Computed values

Crystal  Case  Functional  Remark  Magnitude of the vacuum potential step across the slab [eV]
slab model of the antipolar orthorhombic Pbca ZrO2 (010) surface (free-standing, 6 cation layers)  indices for (a, b, c) = (10.1, 5.3, 5.1) Å, 5 H2O(ads) per 51 Å² on each side  LDA on r2SCAN+rVV10 geometries  not checked against measurements; some molecules are loosely bound and turn easily; sensitive to the arrangement of H  0.01